optB88-vdW//rev-vdW-DF2 run on 1,3-CHD on Ru(0001) with 2.9 preadsorbed PF3 per nm², 1.02 nm² cell, chd: 1,3-cyclohexadiene (remark: the same calculation in rev-vdW-DF2 missed its lab check on clean surfaces) finished: chemisorption or physisorption energy (negative if bound) = -2.31 eV, change in E_ads with respect to the pristine surface (positive = less strongly bound) = -0.02 eV
ωB97X-D3(BJ) run on gaseous TaCl(CO)4 finished: electric dipole magnitude = 0.21 D
HISS run on interstitial H in amorphous In-Sn oxide (In:Sn = 1:1), mean over sites (remark: a learned potential made the glass; not checked against measurements; some of its traps are shallow in r2SCAN, and may ionise in a larger cell) finished: energy of a hydroxyl with two nearby trapped electrons relative to the hydride in charge state -1 = -1.01 eV
PBEsol (partly with r2SCAN force constants) + T-matrix and Boltzmann transport run on monoclinic ZrO2 in P21/c, Ni_i defect, q = +2, defect density 1×10²⁰ cm⁻³, without phonon-carrier scattering, orientational average (remark: the same calculation in r2SCAN missed its lab check on dopants that give free carriers; the defect's scattering is probably a little low; the host's anharmonic force constants fit less well than usual) finished: κ_lat(200 K) = 14.2 W/(m K), κ_lat(400 K) = 7.21 W/(m K), κ_lat(600 K) = 5.09 W/(m K)
PBE0-D3(BJ)//ωB97X-D3(BJ) run on the reactant complex of the gas-phase protolysis Al(CH3)ClF + HF → AlClF2 + CH4, singlet (remark: not checked against measurements) finished: enthalpy change from the free reactants at 298 K = -51.2 kJ mol⁻¹
r2SCAN + T-matrix and Boltzmann transport run on B4 ZnO, Ce_Zn defect, q = +2, defect density 1×10²⁰ cm⁻³, without phonon-carrier scattering, orientational average (remark: this method missed its lab check on dopants that give free carriers; the defect's scattering is probably a little low) finished: κ_lat at 300 K with boundary scattering (L = 20 nm) = 8.21 W/(m K), κ_lat at 300 K with boundary scattering (L = 100 nm) = 13.0 W/(m K), κ_lat at 300 K with boundary scattering (L = 1000 nm) = 17.3 W/(m K)
HSE06 ΔSCF on r2SCAN geometries run on monoclinic Ga2O3, nearest-neighbor Zn_Ga–F_O pair, charge 0, on the O site with 3 Ga at 1.84 to 1.94 Å and the Ga site with 4 O at 1.84 to 1.87 Å, atom: F with 2 Ga at 2.06 Å, 1 Zn at 2.09 Å and 1 O at 2.57 Å, part of the defect (remark: such values missed their lab check, which had only other elements) finished: ΔEB(F 1s) relative to F_O (q = +1) = -0.89 eV
r2SCAN run on Mn in place of Ni at the Σ = 7 (321) symmetric tilt grain boundary (tilt axis [-111]) in CsCl-type NiAl, one impurity atom per 0.92 nm² (remark: not checked against measurements) finished: ΔW_sep per solute atom (Rice-Wang), as-cleaved solute site, negative for embrittlement = 0.15 eV, change in the Griffith work of interfacial separation due to the solute (solute left at the site where cleavage finds it) = 0.03 J/m^2, ΔE_seg,surf vs substitutional site in bulk NiAl, as-cleaved solute position, negative if bound = -0.41 eV
harmonic transition-state theory on optB88-vdW//rev-vdW-DF2 run on the reaction CH3OH* → CH2OH* + H* on Rh(111) precovered with 1.9 (MeCp) per nm², 1.57 nm² cell (remark: the same calculation in rev-vdW-DF2 missed its lab check on clean surfaces' barriers; any barrier to entering the layer is left out) finished: log10(sr) at 300 °C, with sr the reactive sticking coefficient without blocking by the layer = -3.7
r2SCAN run on amorphous In-Ga-Zn oxide (In:Ga:Zn = 2:3:1), Ga atom (bonded to 5 O; 3.59 Å from the defect) at an O vacancy (charge +2; the missing O was bonded to 1 In and 2 Ga; nearest metals Ga at 2.3 Å, Ga at 2.4 Å, In at 2.6 Å, Zn at 2.8 Å and Ga at 3.1 Å) (remark: such values missed their lab check; a learned potential made the glass; includes a lasting rearrangement of the glass) finished: C_Q (e²qQ/h) of ⁷¹Ga = -19.5 MHz, EFG asymmetry parameter η = 0.55
PBEsol run on Ir(111), with a quarter layer of O in fcc hollows (2×2), band of the C-H stretch of CH bonded to two C, Ir and Pt (mixed with the symmetric C-H stretch of CH3 bonded to Pt; one mode per cell) at the reacting site after the step Pt(MeCp)Me3 → C9H15Pt* + H* (Pt(MeCp)Me3 dissociates at a C-H bond of the ring's methyl), 1.0 nm² cell (remark: such values missed their lab check in r2SCAN+rVV10; the product may have lower forms) finished: harmonic frequency ω = 2908 cm-1
B3LYP-D4/C-PCM with no outer waters run on [Sb(C2H3O2)(OH)5]⁻(aq), octahedral, singlet, ligand bound by 1 carboxyl O; ligand, in any protonation state: acetate finished: bond length r(Sb–O) to the ligand's carboxyl group = 2.140 Å, d_min(Sb–OH) = 1.986 Å, max. antimony–hydroxide bond length r(Sb–OH) = 2.013 Å
CCSD(T)//ωB97X-D3(BJ) run on metathesis reaction WH(O)Cl3 + SiH4 → WH2(O)Cl2 + SiH3Cl in the gas phase (remark: not checked against measurements) finished: ΔHr(T = 298 K) = -18.1 kJ mol⁻¹
HSE06 run on tetragonal TiSrO3, Co_Ti defect, charge 0, spin 1/2, about C1 symmetry, nucleus: Co with 6 O at 1.82 to 1.95 Å, part of the defect and with the most spin (remark: transition-metal guests' couplings missed their lab check; some of the distortion may be the host's own; the orbital term is left out, and may be large) finished: isotropic HFC a_iso for cobalt-59 = -113 MHz, ⁵⁹Co dipolar hyperfine term A_dip (A∥ = A_iso + 2A_dip) = -181 MHz
HSE06 on r2SCAN geometries run on amorphous In-Ga-Zn oxide (In:Ga:Zn = 2:1:2), O atom (bonded to 1 In, 1 Ga and 1 Zn; 3.01 Å from the defect) at interstitial H (charge +1; as a hydroxyl; nearest metals In at 2.6 Å, In at 2.7 Å, Ga at 2.7 Å, In at 2.8 Å and In at 3.0 Å) (remark: such values missed their lab check; a learned potential made the glass; the sign means little, as η is near 1) finished: ¹⁷O quadrupole coupling constant (C_Q) = -3.17 MHz
transition-state theory on r2SCAN+rVV10 run on clean GaAs(001)(2×4)-β2, reaction Si2H6(g) → SiH3* + SiH3* (dissociative adsorption; SiH3 goes to the Ga atom and SiH3 to the As atom) at a threefold atom at the trench's edge and the dimer atom that it bears (bare Ga and bare As), A = 2.55 nm² per surface cell (remark: this method missed its lab check on barriers) finished: log rate (base 10, s⁻¹ per free site) with the gas at 1 Torr as the initial state, at 400 °C = -4.9, log rate (base 10, s⁻¹ per free site) with the gas at 1 Torr as the initial state, at 550 °C = -3.6, log rate (base 10, s⁻¹ per free site) with the gas at 1 Torr as the initial state, at 700 °C = -2.7, log₁₀ of the first-order rate constant for reaction from the adsorbed state, in s⁻¹, at 400 °C = 1.6, log₁₀ of the first-order rate constant for reaction from the adsorbed state, in s⁻¹, at 550 °C = 3.6, log₁₀ of the first-order rate constant for reaction from the adsorbed state, in s⁻¹, at 700 °C = 5.0
r2SCAN+rVV10 run on tetragonal (P42/nmc) Hf0.5Zr0.5O2, clamped to the polar phase's (101) plane at +3% biaxial strain, in its own lowest orientation, one quasi-random Hf16Zr16O64 cell (remark: the tetragonal cell is distorted, and is tetragonal only on average) finished: average first-shell bond length of Zr = 2.146 Å, average first-shell bond length of O = 2.139 Å
PBE0-D3(BJ)//ωB97X-D3(BJ) run on bimolecular gas-phase O-transfer step from PtCl2(CO)2 + N2O to PtOCl2(CO)2 + N2 (remark: the same calculation in ωB97M-V missed its lab check on transition metals' reaction enthalpies; a species has a lower, rearranged form; strong spin-orbit coupling is left out) finished: ΔHr(T = 298 K) = 179.7 kJ mol⁻¹
rev-vdW-DF2 run on Mo(NH3)P(PF3) adsorbed on the Mo/N-terminated (001) surface of β-Mo2N (remark: this method missed its lab check; some starts fell apart, so it may be short-lived) finished: ΔEf (vs. Mo(s), HF(g), PH3(g), NH3(g), H2(g)) = -5.07 eV
r2SCAN run on N on O's site near the interface of amorphous Al2O3 on amorphous InGa3Zn2O8, 1.1 Å into the amorphous InGa3Zn2O8 from interface 1, at a site bonded to 2 Ga + 1 In, Fermi level at the VBM of amorphous InGa3Zn2O8, against N2 molecules and O2 molecules (remark: one site in one model; includes a wider rearrangement of the stack; not converged with the cell's size; not checked against measurements) finished: defect formation energy in charge state +3 = 0.60 eV, defect formation energy in charge state +2 = 1.69 eV, defect formation energy in charge state +1 = 3.18 eV
PBE0-D3(BJ) on r2SCAN+rVV10 geometries run on porous OSG low-k dielectric (SiCOH) with Si:CH3 = 3:2 (represented by Si27C18O45H54), reaction Si-O + H2S → Si-SH + H-O of one molecule with one Si-O bond, single reaction site picked for a low TS: breaking bond 1.61 Å, first shell of attacked Si 4 O, first shell of leaving O 2 Si, angle at leaving atom 146° (remark: not checked against measurements; the glass is a bond-switching model) finished: relative energy ΔE of the reactant complex (free gas + empty glass = 0) = -0.42 eV
r2SCAN with semicore states run on amorphous InGaZnO_x (In/Ga/Zn molar ratio 3/2/1), In atom (bonded to 6 O at 2.12 to 2.49 Å) (the higher in coupling of 2 such), defect-free quenched configuration #3 (remark: such values missed their lab check, which had only other elements; a learned potential made the glass; the sign means little, as η is near 1) finished: C_Q (e²qQ/h) of ¹¹⁵In = 252 MHz
r2SCAN+rVV10 run on polar o-HfO2 with 12.5% of the cations replaced by Ti, (111) film with εxx = εyy = 0% in the film plane, one Hf28Ti4O64 SQS supercell, homogeneous reversal via space group Pbcm, O atoms traversing the cation planes (remark: this method missed its lab check; real films switch at far lower fields) finished: forward intrinsic coercive field (maximum-slope estimate from the switching path) = 15.4 MV/cm, Ec (intrinsic, max. path slope, backward) = 15.8 MV/cm
r2SCAN+rVV10 + harmonic transition-state theory on rescaled rev-vdW-DF2 geometries and vibrations run on outward F diffusion at the Si-terminated h-MoSi2(10-11) surface, adsorbed fluorine at 9.8 atoms per nm² (7 per cell), only the most loosely bound atom below the surface, moving from its most favorable site between 2.15 and 4.3 Å deep to the most favorable one at most 2.15 Å deep (remark: not checked against measurements; metastable, as a structure with a displaced host atom lies lower) finished: log₁₀ k (T = 200 °C, k in s⁻¹) = 5.8, log₁₀ k (T = 300 °C, k in s⁻¹) = 7.0, log₁₀ k (T = 400 °C, k in s⁻¹) = 7.9